Computed values

At the DFT-r2SCAN level, HoAu in Cmcm shows a states at the Fermi level of 0.65 per eV per atom.
At the r2SCAN shifted to the HSE06 gap level, YCuSe2 in P21/c shows a refractive index at long wavelengths of 2.96, an electronic permittivity of 8.76, a refractive index at 589 nm of 3.40, a birefringence at long wavelengths of 0.114, a birefringence at 589 nm of 0.265 and an onset of direct absorption at 1 per μm of 1.84 eV.
At the DFT-r2SCAN level, Zr₆ON in R32 shows a permittivity at 633 nm (ε1) of 2.3 and a permittivity at 633 nm (ε2) of 21.
At the DFT-r2SCAN level, CsCdGaF₆ in Imma shows a field gradient Vzz (Ga) of 4.71 ×10²¹ V/m², a field gradient's asymmetry (Ga) of 0.03, a quadrupole coupling size (Ga) of 19.5 MHz and a highest NQR line (Ga) of 9.75 MHz.
At the DFT-HSE06 level, Mg₃Sc₄Se₈ in C2/m shows a sizes of the largest moments within atomic spheres (Sc) of 0.26 μB.
According to DFT-r2SCAN, EuNiAl₄Si₂ in P4/mmm has an interband ε2 (3 eV) of 22 and an interband ε2 (5 eV) of 9.3.
At the DFT-r2SCAN level, YCo4Ge in Cmmm shows a volume of 14.5 Å³/atom.
At the DFT-r2SCAN level, Sr₅Sn₄ in C2/m shows an interband ε2 (3 eV) of 12 and an interband ε2 (5 eV) of 5.1.
According to DFT-r2SCAN, Ca₃Ag₂InAl₆ in R3̄m has a states at the Fermi level per eV per atom of its element (Ca 3d) of 0.42, a states at the Fermi level per eV per atom of its element (Ag 4d) of 0.046, a states at the Fermi level per eV per atom of its element (In 5s) of 0.065, a states at the Fermi level per eV per atom of its element (In 5p) of 0.25 and a states at the Fermi level per eV per atom of its element (Al 3p) of 0.35.
At the DFT-HSE06 level, TlCeCuSe₃ in Cmcm shows a calculated least direct gap of 1.40 eV, a calculated band gap with spin-orbit coupling of 1.12 eV and a calculated least direct gap with spin-orbit coupling of 1.27 eV.
According to DFT-r2SCAN, FeRh₂B in Pnma has a volume of 11.9 Å³/atom.
At the DFT-r2SCAN level, BiZn₂VO₆ in P1̄ shows a field gradient Vzz (Bi) of -54.4 ×10²¹ V/m², a field gradient's asymmetry (Bi) of 0.72, a quadrupole coupling size (Bi) of 555 MHz, a highest NQR line (Bi) of 88.5 MHz, a field gradient Vzz (V) of -1.15 ×10²¹ V/m² and a field gradient's asymmetry (V) of 0.94.